Calculated properties

Formula; System; Theory; Deformation energy of the surface [eV]; Deformation energy of the adsorbate [eV]; Interaction energy of the deformed adsorbate and surface [eV]; Nonlocal dispersion term of the adsorption energy [eV]
MeNH2 adsorbed on α-quartz SiO2(0001) with 9.7 geminal silanols per nm²; molecular adsorption, coverage 0.70 nm⁻²; r2SCAN+rVV10; 0.50; 0.01; -1.25; -0.15